Computed values

4H-carborundum, Ti–Mg defect pair (Ti_Si–Mg_Si), 4H host, C1-symmetric defect of net charge -1
functional: RPBE at r2SCAN's lattice
interatomic distance d_Mg–C from the defect Mg, averaged over 4 adjacent C atoms: 2.088 angstrom